tetragonal CuTi2Sb3 (P-4m2), shear strain of +3.6% between the [100] and [001] directions
functional: GGA-PBEsol
average DOS within approximately ±0.2 eV of the Fermi level: 0.766 states/eV per atom
strain-induced change in total energy: 3.944 meV/atom
shearing stress (τ): 1.829 GPa

Ti4CN (Cmmm), on the lattice of Hf4CN
functional: TM
average DOS within approximately ±0.2 eV of the Fermi level: 0.707 states/eV per atom

monoclinic La2Mn2Al2C (C2/m)
functional: GGA-PBEsol
average DOS within approximately ±0.2 eV of the Fermi level: 0.900 states/eV per atom
electron spin polarization in an energy window around EF: -42.91 %
max. atomic spin moment ms: 1.665 Bohr magnetons

tetragonal ZrAgGe (P4/nmm), lattice parameters set to ZrCuGe values
functional: GGA-PBEsol
average DOS within approximately ±0.2 eV of the Fermi level: 0.377 states/eV per atom